Crystal; Space group; Case; expt.; Functional; Remark; Result
AuLaO; #166; (11-20) slab, slab thickness = 6.1 Å; -; DFT-PBEsol; -; surface energy 0.7 J/m2
TaHfBa2O6; #225; -; -; DFT-HSE06; doubtful; density of states within about 0.4 eV of the Fermi level 0.165 states/eV per atom
rutile magnesium fluoride; #136; (110) slab, slab thickness = 9.8 Å; bulk MgF2 (P42/mnm): band gap = 12.2 eV; DFT-HSE06; -; calculated band gap 8.1 eV
CaHSBr; #186; (11-20) slab, slab thickness = 8.7 Å; -; DFT-HSE06; -; electron affinity 2.1 eV
ZnLa3O; #74; neutral La vacancy (13-fold site), 30-site supercell; -; DFT-PBEsol; doubtful: a label or description may not fit the structure that was computed; density of states within about 0.4 eV of the Fermi level 0.844 states/eV per atom
TiS3; Cmcm; sheet, 3 layers; -; rVV10; -; cleavage energy 0.4 J/m2
Au2Ti2C; #166; -; -; mBEEF; -; density of states within about 0.2 eV of the Fermi level 0.427 states/eV per atom
GaCoGe; #216; (110) slab, slab thickness = 11.8 Å; -; DFT-HSE06; -; calculated band gap 0.0 eV
Na2B2Se7; #2; neutral Se vacancy (site 2 of 4), 44 atoms per supercell, pure elements as reference; -; DFT-PBEsol; -; formation energy 0.8 eV
ZnMg3C4N8; #166; -; -; DFT (LDA); -; volume 10 Å³/atom
Pt3Nb; #139; -; -; DFT-HSE06; -; formation energy -0.8 eV/atom
Ga2InN2As; #156; neutral Ga vacancy (next to 1 N), 24 atoms per supercell, pure elements as reference; -; SCAN; doubtful: it includes the strain energy of another functional's geometry; formation energy 1.6 eV
Y3Ge2Si2; #12; (001) slab, slab thickness = 20.0 Å; -; DFT-r2SCAN; -; surface energy 1.0 J/m2
Co4NiAl3; Cmmm; -; -; SevenNet-0 (machine-learned potential); -; elastic Debye temperature 483.2 K
SrAl2Te4; -; (100) film, about 12 Å thick (on the ordered crystal's own axes); -; DFT-PBEsol; -; calculated smallest direct gap 1.767 eV
GaNa2KH6; #225; -; -; BLYP; doubtful: it includes the strain energy of another functional's geometry; energy of mixing from K3GaH6 and Na3GaH6 in the Fm-3m structure 105.8 meV/atom